DFT results

At the DFT-PBEsol level, a Ga dopant on a Co site (Ga_Co) in HfCoNiSi2 [I-4m2, no. 119] (substituted fraction x = 1/5) shows a lattice constant a of 3.695 Å, a lattice constant c of 9.753 Å, a mean distance from the doped site to its 4 nearest neighbours of 2.399 Å and a change in volume per atom of 1.778 %.